Within PBE+D3(BJ), the (11-20) face of CaSrO2 (P-6m2) (8.5 Å film) (remark: doubtful: it includes the strain energy of another functional's geometry) is found to have a surface energy of 1.4 J/m2.
The (0001) face of hexagonal Li3Sb (8.3 Å film) was studied in PW91 (remark: doubtful: it includes the strain energy of another functional's geometry), where its surface energy equals 0.4 J/m2.